At the DFT-PBE level, BaNi9As5 in P63/mmc shows a formation energy from the elements of -0.46 eV/atom.